Crystal & Space group & Case & Theory & Remark & Result \\
\hline
WSi$_{2}$ & I4/mmm & Hf substituting for W at the (110) stacking fault, R = 1/4[1-11] & r2SCAN & not checked against measurements & segregation energy (on the site nearest the fault plane, negative if bound) -0.276 eV \\
Mo(CO)(NO)(ads) → Mo(CO)(ads) + NO(ads) on Mo(111) & - & - & harmonic transition-state theory on rev-vdW-DF2 & this method missed its lab check on barriers; only an estimate, as no saddle converged & log10 of the forward rate constant in s⁻¹ (200 °C) 7.4; log10 of the forward rate constant in s⁻¹ (300 °C) 8.4; log10 of the forward rate constant in s⁻¹ (400 °C) 9.1; log10 of the backward rate constant in s⁻¹ (300 °C, per site at unit coverages) 10.0 \\
a-Nb$_{2}$O$_{5}$ & - & one H2 molecule, most stable site in a single supercell, center 2.59 Å from the nearest unperturbed host atom, shortest guest–host distance d(H–O) = 2.38 Å & r2SCAN+rVV10 & not checked against measurements; a learned potential made the glass & solution energy (from the free gas, negative if bound) -0.07 eV; zero-point correction to the solution energy 0.09 eV \\
2H-MoSe$_{2}$ & P6$_{3}$/mmc & $\mathrm{Sn_{Se}}$ & DD-RSH-CAM & this charge state isn't settled & distance from the Sn atom to its nearest neighbour, Mo (charge +1) 2.94 Å; displacement of the Sn atom from the lattice site (charge +1) 0.62 Å \\
Al(N(CH$_{3}$)$_{2}$)Cl bound to the Al termination of Al$_{3}$Ta(110) & - & - & r2SCAN+rVV10//rev-vdW-DF2 & the same calculation in rev-vdW-DF2 missed its lab check & formation energy (against Al(s), CH4(g), NH3(g), HCl(g) and H2(g)) -1.05 eV \\
perovskite SrTiO$_{3}$ with 1 Bi and 1 Li both substituting for Sr per 4 formula units & - & min-energy config. found, stress = 0, SG Pm, axes a$_{pc}$ ≤ b$_{pc}$ ≤ c$_{pc}$ & r2SCAN+rVV10 & not checked against measurements; omits the quantum motion that keeps real SrTiO3 non-polar; includes local shifts around the defects & mean polar displacement of Ti along a 0.061 Å; mean polar displacement of Ti along b 0.000 Å; mean polar displacement of Ti along c 0.225 Å \\
polar orthorhombic (Pca21) ZrO$_{2}$ with Si on 3.12% of the cation sites & - & unstressed, a single quasi-random Zr$_{31}$SiO$_{64}$ supercell, uniform P reversal in which polar and spacer layers trade places & PBEsol & the same calculation in r2SCAN+rVV10 missed its lab check; real films switch at far lower fields & intrinsic coercive field from the path's steepest slope (forward) 8.3 MV/cm; intrinsic coercive field from the path's steepest slope (backward) 8.4 MV/cm \\
amorphous mixed oxide of indium, gallium and zinc in the atomic proportions 1:3:6 & - & Ga atom (neighbours O at 1.83, 1.85 and 1.86 Å; nearest metal Zn at 2.88 Å; 1.85 Å from the defect) with the most spin in its sphere at an O vacancy (charge +1; the missing O was bonded to 1 In, 1 Ga and 2 Zn; nearest metals Ga at 1.9 Å, Zn at 2.0 Å, Zn at 2.3 Å, In at 2.8 Å and Ga at 3.5 Å) & HSE06 on r2SCAN geometries & not checked against measurements; a learned potential made the glass; this method's Ga and In couplings were 30 to 70% too small in two measured radicals; the isotropic part lacks core polarization; this form is never the stable one in HSE06 & isotropic ⁶⁹Ga hyperfine coupling 1014 MHz; principal ⁶⁹Ga hyperfine value (smallest in size) 956 MHz; principal ⁶⁹Ga hyperfine value (middle in size) 960 MHz; principal ⁶⁹Ga hyperfine value (largest in size) 1124 MHz \\
wurtzite AlN & P63mc & C on N's site next to interstitial H, charge -1, spin 1/2, about Cs symmetry, nucleus: Al with 3 N at 1.90 to 1.91 Å and 1 C at 1.91 Å, 2.31 Å from the atom with the most spin, mean of 2 alike & PBEsol on HSE06 geometries & this charge is never the stable one & quadrupole coupling eQVzz/h of ²⁷Al -7.76 MHz; net spin on the atom (in its Voronoi cell) 0.011 electrons \\
P42/nmc-phase HfO$_{2}$ whose cation sites are 6.25% V and whose anion sites are 3.12% N & - & unstressed, disorder represented by a single Hf$_{30}$V$_{2}$O$_{62}$N$_{2}$ quasirandom cell & r2SCAN+rVV10 & - & effective coordination number of V 4.0; mean bond length of V 1.783 Å; effective coordination number of Hf 6.5; mean bond length of Hf 2.126 Å; effective coordination number of O 3.1; mean bond length of O 2.103 Å \\
F dopant at the O site of amorphous In-Ga-O with cation ratio In:Ga = 1:2 & - & O site, d(O–Ga) = 1.88, 1.94, 2.03, 2.07 Å in the pristine structure & r2SCAN & a learned potential made the glass; not checked against measurements; one site in one model; includes a lasting rearrangement of the glass & transition level below conduction band (+1/-1) -0.75 eV \\
amorphous InGaZnO4 (cooled at 3 K/ps) & - & nearest metal to an H on metal at an O vacancy holding two H (charge 0) & r2SCAN ΔSCF & not checked against measurements; a learned potential made the glass; some sites include a lasting rearrangement of the glass & core-level Ga 2p binding-energy shift (relative to its element's mean in the defect-free film, mean over 5 sites where that is Ga) -0.02 eV; core-level Ga 2p binding-energy shift (relative to its element's mean in the defect-free film, lowest of 5 sites where that is Ga) -0.21 eV; core-level Ga 2p binding-energy shift (relative to its element's mean in the defect-free film, highest of 5 sites where that is Ga) 0.22 eV; scatter (1σ) of the core-level Ga 2p binding-energy shift (over 5 sites where that is Ga) 0.16 eV; core-level In 3d binding-energy shift (relative to its element's mean in the defect-free film, mean over 5 sites where that is In) -0.01 eV; core-level In 3d binding-energy shift (relative to its element's mean in the defect-free film, lowest of 5 sites where that is In) -0.33 eV \\
3C-SiC (F-43m) with Al on 3.12% of the Si sites (1.5×10²¹ cm⁻³) & - & periodic array of neutral dopants, at the undoped r2SCAN lattice, no spin-orbit coupling & LAK on r2SCAN geometries & not checked against measurements & number of free holes per dopant 1 \\
wurtzite ZnO & P6$_{3}$mc & $\mathrm{Li_{Zn}}$–$\mathrm{Vac_{O}}$, most stable geometry for each charge state & DD-r2SCAN & not checked against measurements & transition level above valence band (+1/-1) 2.66 eV; pressure coefficient of the transition level's height above the valence band (+1/-1) -55 meV/GPa; pressure coefficient of the transition level's depth below the conduction band (+1/-1) 71 meV/GPa \\
tetragonal (P42/nmc) Hf0.25Zr0.75O2 with Ce on 3.12% of the cation sites & - & stress-free, one quasi-random Zr24Hf7CeO64 cell & HSE06 on r2SCAN+rVV10 geometries & not checked against measurements & highest filled level relative to the polar Pca21 phase's (aligned at the anions) -0.21 eV; lowest empty level relative to the polar Pca21 phase's (aligned at the anions) 0.10 eV \\
unsupported 5-cation-layer (111) slab cleaved from ferroelectric o-Hf$_{0.5}$Zr$_{0.5}$O$_{2}$ (Pca21) & - & polarization along the c axis, alternating Hf/Zr layers, coverage of 3 NH$_{3}$ per 45 Å² on each surface & r2SCAN+rVV10 & not checked against measurements & change from the bulk in the spacing between cation layers 1 and 2 (counted from the polarization's positive face) -2.5 %; change from the bulk in the spacing between cation layers 2 and 3 (counted from the polarization's positive face) 1.0 %; change from the bulk in the spacing between cation layers 3 and 4 (counted from the polarization's positive face) 0.5 %; change from the bulk in the spacing between cation layers 4 and 5 (counted from the polarization's positive face) -0.1 % \\
reaction Cu(dmap)2(g) + 2 Al(CH3CH(CH2)CH3)3(g) → CuAl2(s) + Hdmap(g) + CH3N(CH3)CH2C(CH3)O(g) + 6 CH3C(CH2)CH3(g) + 3 H2(g) & - & Hdmap: 1-dimethylamino-2-propanol, dmap: 1-dimethylamino-2-propoxide & RPBE//rev-vdW-DF2 & this method missed its lab check, putting depositions too far uphill & electronic reaction energy 1.20 eV; reaction free energy with each gas at 1 bar (200 °C) -5.68 eV; reaction free energy with each gas at 1 bar (300 °C) -6.92 eV; reaction free energy with each gas at 1 bar (400 °C) -8.16 eV \\
gallium-doped wurtzite Al$_{0.75}$Sc$_{0.25}$N (50% of cation sites) & - & stress-free, Ga$_{24}$Sc$_{12}$Al$_{12}$N$_{48}$ SQS supercell, one configuration, monodomain & PBEsol & not checked against measurements & elastic constant C11 294 GPa; elastic constant C12 138 GPa; elastic constant C13 119 GPa; elastic constant C33 252 GPa; elastic constant C44 82 GPa \\
gas-phase dissociative electron attachment e⁻ + GeH2(vinyl) → GeH(vinyl) + H⁻ & - & - & B2GP-PLYP-D3(BJ)//ωB97X-D3(BJ) & not checked against measurements & thermochemical threshold energy at 0 K 1.74 eV \\
wurtzite CoO(0001) with 5.7 bridging OH per nm² (a model of cobalt's native oxide) & - & reaction Ru(EtCp)2 → C14H17Ru* + H* (by C-H scission; Ru(EtCp)2 = bis(ethylcyclopentadienyl)ruthenium) at a full inhibitor layer of aniline (bound by aniline + OH* → C6H6N* + H2O; 3.6 per nm²), 1.40 nm² cell & HSE06-D3(BJ)//r2SCAN+rVV10 & not checked against measurements; an unconfirmed saddle & transition-state energy (relative to the separated reactants) 1.01 eV; activation barrier (from the adsorbed state) 1.87 eV; shift of the transition-state energy by the inhibitor (inhibited less uninhibited surface, each at its best site) 0.86 eV \\
amorphous mixed oxide of indium, gallium and zinc in the atomic proportions 3:2:1 & - & Ga atom (neighbours O at 1.83, 1.83 and 1.83 Å; nearest metal In at 3.06 Å; 2.01 Å from the defect) at an O vacancy (charge +1; the missing O was bonded to 1 In, 2 Ga and 1 Zn; nearest metals In at 2.0 Å, Ga at 2.0 Å, Zn at 2.5 Å, Ga at 2.5 Å and Ga at 3.5 Å) & LAK on r2SCAN geometries & not checked against measurements; a learned potential made the glass; the isotropic part lacks core polarization; this form is never the stable one in HSE06 & isotropic ⁶⁹Ga hyperfine coupling 637 MHz; principal ⁶⁹Ga hyperfine value (smallest in size) 582 MHz; principal ⁶⁹Ga hyperfine value (middle in size) 585 MHz; principal ⁶⁹Ga hyperfine value (largest in size) 743 MHz \\
NiCl$_{2}$(10-14) surface & - & reaction Ni(CH3CN)2* + 2 Cl* → Ni vacancy + NiCl2(CH3CN)2(g) at a top Ni atom (originally bonded to 5 Cl), periodic surface cell, 1.44 nm² in area & r2SCAN+rVV10 & not checked against measurements; another spin state is close in energy & desorption energy of the etch product 2.44 eV \\
amorphous In-Ga-Zn oxide (In:Ga:Zn = 2:1:1) & - & O atom (neighbours Ga at 1.89 Å (which has 4 O), In at 2.07 Å (4 O), In at 2.30 Å (6 O); 2.07 Å from the defect) at an O vacancy (charge +2; the missing O was bonded to 4 In; nearest metals In at 2.1 Å, In at 2.2 Å, In at 2.6 Å, In at 2.9 Å and In at 3.5 Å), 1 eV broadening, energy scale calibrated to ZnO's measured peak & r2SCAN with half a core hole & not checked against measurements; a learned potential made the glass & peak cross-section of the O K-edge absorption (1st of 3 peaks) 1.21 Mb; peak cross-section of the O K-edge absorption (2nd of 3 peaks) 0.79 Mb; peak cross-section of the O K-edge absorption (3rd of 3 peaks) 0.91 Mb \\
amorphous SiO$_{2}$ with 4.1 OH groups/nm² & - & C atom (in a molecule with no bond to the surface; bonded to H, 2 C and Ru; one of 5 alike) of intact adsorbed (2,4-dimethylpentadienyl)(ethylcyclopentadienyl)ruthenium, 0.69 nm⁻² coverage & r2SCAN+rVV10 & one small patch, and a learned potential made the glass; the surface is metastable, as it has a lower form & bond length C-H 1.08 Å; shortest bond length C-C 1.42 Å; longest bond length C-C 1.43 Å; bond length C-Ru 2.21 Å; height above the adsorbate-free surface's top heavy atom -0.5 Å \\